Crystal & Space group & Case & Theory & Remark & Result \\
\hline
wurtzite GaN with Mg on 12.5% of the cation sites and Si on 12.5% of the cation sites & - & stress-free, one quasi-random Ga36Mg6Si6N48 cell & LDA & the same calculation in HSE06 missed its lab check & theoretical electronic band gap (counting any defect levels) 1.80 eV \\
GaAl7N8 & Cm & Na on Al's site, an ordered alloy, on the 2a site with 4 N neighbours at a mean 1.90 Å & r2SCAN & - & net atomic charge of Na from Bader analysis, defect charge state -2 0.81 e \\
aqueous cleavage of the Al-O bond of [Al(H2O)5-OH2]³⁺ by water & - & +3 explicit H2O, pure H2O, H2O exchange & r2SCAN-D4/SMD//B3LYP-D4 & this method missed its lab check; continuum solvation is poor at so high a charge & free energy of the pre-reaction complex with respect to the isolated reactants at 25 °C -43.3 kJ/mol; ΔGTS relative to the free reactants for Al–O bond scission at 25 °C 13.6 kJ/mol; ΔG(separated reactants → product complex) at 25 °C -38.5 kJ/mol \\
initially bare amorphous InGaZnO4, after adsorbing 15.5 H per nm² & - & 1.16 nm² cell & r2SCAN+rVV10 & a rebuilt layer, which a real surface needn't reach; electrons probably enter the slab's conduction band, so it's sensitive to the cell and method; one patch of a glass that a learned potential made & nbb,broken per simulation cell 17 \\